Computed values

single Zr adatom at a densely packed step edge of V(110) / transition-state theory on RPBE with PBEsol's prefactor (remark: the same calculation in r2SCAN+rVV10 missed its lab check on barriers; only a scale, as the barrier is under 3 kT) / terrace site-to-site jump frequency per path at 250 °C: 1.5e+11 s⁻¹ / terrace site-to-site jump frequency per path at 400 °C: 2.7e+11 s⁻¹
lone Rh adatom on stepped Zn(0001) at the B step (triangular microfacet) / transition-state theory on PBEsol (remark: the same calculation in r2SCAN+rVV10 missed its lab check on barriers; probably depends on the cell's size; the prefactor is assumed, and may be tenfold off) / terrace site-to-site jump frequency per path at 25 °C: 0.00077 s⁻¹ / terrace site-to-site jump frequency per path at 100 °C: 1.5 s⁻¹ / terrace site-to-site jump frequency per path at 250 °C: 9400 s⁻¹ / terrace site-to-site jump frequency per path at 400 °C: 1.3e+06 s⁻¹
lone Ni adatom on stepped Os(0001) at the B step (triangular microfacet) / transition-state theory on RPBE with r2SCAN+rVV10's prefactor (remark: the same calculation in r2SCAN+rVV10 missed its lab check on barriers) / terrace site-to-site jump frequency per path at 25 °C: 1.6e+07 s⁻¹ / terrace site-to-site jump frequency per path at 100 °C: 1.9e+08 s⁻¹ / terrace site-to-site jump frequency per path at 250 °C: 3.2e+09 s⁻¹ / terrace site-to-site jump frequency per path at 400 °C: 1.5e+10 s⁻¹
a single Pd adatom at a B step (with a triangular microfacet) of Pd(111) / transition-state theory on PBEsol (remark: the same calculation in r2SCAN+rVV10 missed its lab check on barriers; the program warned about an electronic state; only a scale, as the barrier is under 3 kT) / terrace site-to-site jump frequency per path at 250 °C: 1.2e+11 s⁻¹ / terrace site-to-site jump frequency per path at 400 °C: 2.2e+11 s⁻¹
lone Mn adatom on stepped Au(111) at the B step (triangular microfacet) / transition-state theory on PBEsol with r2SCAN+rVV10's prefactor (remark: the same calculation in r2SCAN+rVV10 missed its lab check on barriers; the adatom is metastable, as it's lower once it enters or rearranges the surface; only a scale, as the barrier is under 3 kT) / terrace site-to-site jump frequency per path at 100 °C: 1.8e+11 s⁻¹ / terrace site-to-site jump frequency per path at 250 °C: 3.7e+11 s⁻¹ / terrace site-to-site jump frequency per path at 400 °C: 5.6e+11 s⁻¹
single Sn adatom at a densely packed step edge of Pt(100) / transition-state theory on PBEsol with r2SCAN+rVV10's prefactor (remark: the same calculation in r2SCAN+rVV10 missed its lab check on barriers) / terrace site-to-site jump frequency per path at 25 °C: 0.018 s⁻¹ / terrace site-to-site jump frequency per path at 100 °C: 13 s⁻¹ / terrace site-to-site jump frequency per path at 250 °C: 22000 s⁻¹ / terrace site-to-site jump frequency per path at 400 °C: 1.4e+06 s⁻¹
single Ni adatom at a densely packed step edge of Ir(100) / transition-state theory on RPBE with r2SCAN+rVV10's prefactor (remark: the same calculation in r2SCAN+rVV10 missed its lab check on barriers; functionals disagree on its spin) / terrace site-to-site jump frequency per path at 25 °C: 0.29 s⁻¹ / terrace site-to-site jump frequency per path at 100 °C: 130 s⁻¹ / terrace site-to-site jump frequency per path at 250 °C: 130000 s⁻¹ / terrace site-to-site jump frequency per path at 400 °C: 5.9e+06 s⁻¹
single Al adatom at an A-type step on Al(111) with Ag in every other edge site / transition-state theory on r2SCAN+rVV10 (remark: this method missed its lab check on barriers; the adatom is metastable, as it's lower once it enters or rearranges the surface; the added element's arrangement is assumed; only a scale, as the barrier is under 3 kT) / terrace site-to-site jump frequency per path at 25 °C: 8.9e+11 s⁻¹ / terrace site-to-site jump frequency per path at 100 °C: 1.1e+12 s⁻¹ / terrace site-to-site jump frequency per path at 250 °C: 1.5e+12 s⁻¹ / terrace site-to-site jump frequency per path at 400 °C: 1.7e+12 s⁻¹
lone Pd adatom on stepped Ru(0001) at the B step (triangular microfacet) / transition-state theory on r2SCAN+rVV10 with PBEsol's prefactor (remark: this method missed its lab check on barriers; the program warned about an electronic state; the slab's magnetism may be an artefact) / terrace site-to-site jump frequency per path at 25 °C: 5.3e+08 s⁻¹ / terrace site-to-site jump frequency per path at 100 °C: 2.8e+09 s⁻¹ / terrace site-to-site jump frequency per path at 250 °C: 1.8e+10 s⁻¹ / terrace site-to-site jump frequency per path at 400 °C: 5.3e+10 s⁻¹